Heusler Rh2CuSn, (110) surface, 6.5-Å-thick slab / r2SCAN / E_vac − EF: 4.76 eV
Ni3Cu (space group C2/m), (010) surface, 6.2 Å film / PBEsol / E_vac − EF: 4.68 eV
In3PAs2 (space group P-3m1), (10-10) surface, 6.8-Å-thick slab / r2SCAN / E_vac − EF: 4.38 eV
LiZrPtGa (space group F-43m), (110) surface, 6.7-Å-thick slab / r2SCAN / E_vac − EF: 3.29 eV
PdSn (space group P63/mmc), (10-10) surface, 7.1 Å film / PBEsol / E_vac − EF: 4.27 eV
BaCuZn2 (space group R-3m), (11-20) surface, 6.4 Å film / SOGGA / E_vac − EF: 2.79 eV
Mg3Pd, (11-20) slab, approx. thickness 12 Å, Cd instead of the outermost Mg / HSE06 / E_vac − EF: 4.06 eV
V5Si (space group Cmmm), (100) surface, 4.1-Å-thick slab / HSE06 / E_vac − EF: 4.52 eV
V2GaC MAX phase, (11-20) surface, 5.8-Å-thick slab / PBEsol / E_vac − EF: 3.91 eV
Sc3RuPt2 (space group P4/mmm), (110) surface, 9.3-Å-thick slab / HSEsol / E_vac − EF: 3.96 eV
Ni4ZnAl (space group C2/m), (100) surface, 11.5 Å film / r2SCAN / E_vac − EF: 4.40 eV
MoReSe4 (space group Pmmn), nanosheet, layer count 1 / HSE06+D3(BJ) / E_vac − EF: 4.49 eV
CaPdBi, (100) slab, ≈11-Å-thick layer, indices in the ordered crystal's lattice basis / r2SCAN / E_vac − EF: 3.91 eV
IrPt8 (space group I4/mmm), (100) surface, 8.3-Å-thick slab / r2SCAN / E_vac − EF: 5.47 eV
MgAg3, (0001) slab, approx. thickness 7 Å, Cd instead of the outermost Ag / HISS (remark: doubtful) / E_vac − EF: 4.19 eV
SrAu4ZnIn, (100) film, about 7 Å thick, with Ag for the outermost Au / r2SCAN / E_vac − EF: 4.02 eV